crystal; functional; remark; result
amorphous Ni40Pd40P20; DFT-r2SCAN; a learned potential made the glass; "harmonic cV at 500 K 0.335 J/g·K; harmonic cV at 600 K 0.338 J/g·K"
amorphous Al65Si19La16 oxide; r²SCAN+rVV10; "a learned potential made the glass; this method failed its lab check; its conductivities tend to be low"; "harmonic Allen-Feldman heat conductivity at 300 K 1.01 W m-1 K-1; α(300 K) 0.449 mm²/s"
amorphous Si17Se68.1Te14.9; r²SCAN+D3; a learned potential made the glass; calculated Eg excluding tail states 1.597 eV
amorphous W50N30Si20; DFT-r2SCAN; "a learned potential made the glass; this method failed its lab check"; "thermal conductivity κ at 100 K 1.18 W m-1 K-1; thermal conductivity κ at 150 K 1.65 W m-1 K-1; thermal conductivity κ at 200 K 2.09 W m-1 K-1; thermal conductivity κ at 250 K 2.54 W m-1 K-1; thermal conductivity κ at 400 K 3.89 W m-1 K-1; thermal conductivity κ at 500 K 4.80 W m-1 K-1"